Calculated properties

With r²SCAN, we obtain for OsUBa$_2$O$_8$ [P-1] an average volume of barium atoms by Bader partitioning of 25.8 Å^3, an average volume of uranium atoms by Bader partitioning of 15.0 Å^3, an average volume of osmium atoms by Bader partitioning of 10.2 Å^3 and an average volume of oxygen atoms by Bader partitioning of 16.2 Å^3.
Calculations on Ba2AlSn3 [Cm] with r²SCAN yield an average volume of barium atoms by Bader partitioning of 30.7 Å^3, an average volume of aluminum atoms by Bader partitioning of 23.5 Å^3 and an average volume of tin atoms by Bader partitioning of 40.5 Å^3.
With r²SCAN, we obtain for Rh$_{20}$La$_6$P$_{13}$ [P-3] an average volume of lanthanum atoms by Bader partitioning of 19.2 Å^3, an average volume of rhodium atoms by Bader partitioning of 16.1 Å^3 and an average volume of phosphorus atoms by Bader partitioning of 14.5 Å^3.
Calculations on Sn$_2$Cd$_2$KCs$_3$ [Pm] with r²SCAN yield an average volume of cesium atoms by Bader partitioning of 44.6 Å^3, an average volume of potassium atoms by Bader partitioning of 28.4 Å^3, an average volume of cadmium atoms by Bader partitioning of 40.0 Å^3 and an average volume of tin atoms by Bader partitioning of 57.6 Å^3.
With r²SCAN, we obtain for Ca2ScPt7As3 [I-4m2] an average volume of calcium atoms by Bader partitioning of 13.0 Å^3, an average volume of scandium atoms by Bader partitioning of 9.3 Å^3, an average volume of platinum atoms by Bader partitioning of 21.3 Å^3 and an average volume of arsenic atoms by Bader partitioning of 17.7 Å^3.
Calculations on Ir$_4$Rh$_4$Fe [I4/mmm] with r²SCAN yield an average volume of iron atoms by Bader partitioning of 9.3 Å^3, an average volume of rhodium atoms by Bader partitioning of 13.5 Å^3 and an average volume of iridium atoms by Bader partitioning of 15.2 Å^3.
With r²SCAN, we obtain for ZnPd$_9$Cr$_2$ [P4/mmm] an average volume of chromium atoms by Bader partitioning of 10.7 Å^3, an average volume of palladium atoms by Bader partitioning of 15.9 Å^3 and an average volume of zinc atoms by Bader partitioning of 11.2 Å^3.
With r²SCAN, we obtain for K2WO3S [C2/m] an average volume of potassium atoms by Bader partitioning of 20.0 Å^3, an average volume of tungsten atoms by Bader partitioning of 12.5 Å^3, an average volume of oxygen atoms by Bader partitioning of 18.7 Å^3 and an average volume of sulfur atoms by Bader partitioning of 35.2 Å^3.
Calculations on Sc$_4$SiSe$_3$ [P2/c] with r²SCAN yield an average volume of scandium atoms by Bader partitioning of 11.5 Å^3, an average volume of silicon atoms by Bader partitioning of 29.8 Å^3 and an average volume of selenium atoms by Bader partitioning of 29.5 Å^3.
With r2SCAN+rVV10, we obtain for C$_{30}$H$_{30}$O$_4$ [P-1] an average volume of carbon atoms by Bader partitioning of 9.7 Å^3, an average volume of hydrogen atoms by Bader partitioning of 6.3 Å^3 and an average volume of oxygen atoms by Bader partitioning of 17.2 Å^3.
Calculations on Zr3Ni6Zn2 [Im-3m] with r²SCAN yield an average volume of zirconium atoms by Bader partitioning of 16.0 Å^3, an average volume of nickel atoms by Bader partitioning of 12.9 Å^3 and an average volume of zinc atoms by Bader partitioning of 14.6 Å^3.
Calculations on UBa$_4$S$_6$ [R-3c] with r2SCAN+rVV10 yield an average volume of barium atoms by Bader partitioning of 27.6 Å^3, an average volume of uranium atoms by Bader partitioning of 19.0 Å^3 and an average volume of sulfur atoms by Bader partitioning of 32.8 Å^3.